{"compound": "Ba2AgAsO6", "space_group": "I4/m, #87", "method": "PBEsol", "remark": "without LO-TO splitting", "ω_max(Γ) [1/cm]": 640}
{"compound": "ordered NaVBr2.5Cl0.5", "space_group": "Amm2, #38", "method": "HSE06", "remark": "not the ground state; without LO-TO splitting", "ω_max(Γ) [1/cm]": 290}
{"compound": "ordered Cd0.25Hg0.75S", "space_group": "R3m, #160", "system": "under 0.5 GPa pressure", "method": "PBEsol", "remark": "without LO-TO splitting", "ω_max(Γ) [1/cm]": 292}
{"compound": "chalcopyrite MgGeSb2", "system": "under 1.5 GPa pressure", "method": "PBEsol", "remark": "without LO-TO splitting", "ω_max(Γ) [1/cm]": 268}
{"compound": "intermetallic Ta2ZnAl", "space_group": "Amm2, #38", "method": "PET-MAD-S 1.6 (machine-learned potential)", "remark": "without LO-TO splitting", "ω_max(Γ) [1/cm]": 392}
{"compound": "Mo2RhCo", "space_group": "Pmmm", "method": "PBEsol", "remark": "without LO-TO splitting", "ω_max(Γ) [1/cm]": 243}
{"compound": "RbK4CuO2Te", "space_group": "P4/mmm, #123", "method": "PBEsol", "remark": "without LO-TO splitting", "ω_max(Γ) [1/cm]": 627}
{"compound": "ordered W0.5Mo0.5Se2", "space_group": "R3m, #160", "system": "with the lattice vectors of WMoS4", "method": "rVV10", "remark": "without LO-TO splitting", "ω_max(Γ) [1/cm]": 351}
{"compound": "Sn3SeS5", "space_group": "P3m1, #156", "method": "r²SCAN+D3(BJ)", "remark": "without LO-TO splitting", "ω_max(Γ) [1/cm]": 357}
{"compound": "silver mercury gallium selenide (AgHg2GaSe4)", "space_group": "I-42m, #121", "method": "PET-OMAD-S (machine-learned potential)", "remark": "without LO-TO splitting", "ω_max(Γ) [1/cm]": 228}
{"compound": "EuCa2Zn2", "space_group": "Cmmm", "method": "PBEsol", "remark": "without LO-TO splitting", "ω_max(Γ) [1/cm]": 178}
{"compound": "LaCuAs", "space_group": "P63/mmc", "method": "HSE06", "remark": "without LO-TO splitting", "ω_max(Γ) [1/cm]": 233}